DFT results

We ran r2SCAN + Landauer transport on Zn at the Σ5 (210)[001] symmetric tilt grain boundary in fcc Ir (substituting for Ir, 1.21 solute atoms per nm²) (remark: this method missed its lab check on pure metals' clean boundaries; may not be converged) and found that its solute-induced increase in specific grain boundary resistance is 0.119 fΩ m², its AR is 0.575 fΩ m², its mean electron reflectance is 54.1 % and its area-normalized Landauer conductance is 0.9416 ×10¹⁵ S/m².

We ran LAK + Landauer transport on S substituting for Al at the Σ3 (111)[1-10] symmetric tilt grain boundary in CsCl-type NiAl (1.76 solute atoms per nm²) (remark: the same calculation in r2SCAN missed its lab check on pure metals' clean boundaries; may not be converged) and found that its solute-induced increase in specific grain boundary resistance is 0.196 fΩ m², its AR is 0.913 fΩ m², its mean electron reflectance is 49.6 % and its area-normalized Landauer conductance is 0.5433 ×10¹⁵ S/m².